Calculated properties

At the G0W0@ωB97X-D3(BJ)//ωB97X-D3(BJ) level, gaseous MoCp(OMe) (name: (cyclopentadienyl)(methoxo)molybdenum) (remark: not checked against measurements) shows a binding energy of occupied level 7 (counted from the highest, with levels of like energy grouped) of 12.8 eV, a binding energy of occupied level 8 (counted from the highest, with levels of like energy grouped) of 13.1 eV, a binding energy of occupied level 9 (counted from the highest, with levels of like energy grouped) of 14.0 eV, a binding energy of occupied level 10 (counted from the highest, with levels of like energy grouped) of 15.2 eV, a binding energy of occupied level 11 (counted from the highest, with levels of like energy grouped) of 15.4 eV and a binding energy of occupied level 12 (counted from the highest, with levels of like energy grouped) of 17.6 eV.